Computed values

| Compound | Space group | System | Functional | Remark | Result |
|---|---|---|---|---|---|
| Ir2 Mg1 O4 | No. 227 | +2% equibiaxial strain in (001) | mBJ | doubtful | electron effective mass 0.77 m_e |
| In2AlP3 | I-4m2 | on the lattice of In2AlAs3 | DFT (PBEsol) | - | theoretical band gap 0.6 eV |
| Cu1 O6 Zn5 | No. 156 | - | SevenNet-0 (machine-learned potential) | - | E_f -1.3 eV atom⁻¹ |
| Al1 Mo4 Se8 | No. 216 | F-43m symmetry prior to optimization | SCAN | doubtful: it includes the strain energy of another functional's geometry | E_f -0.7 eV atom⁻¹ |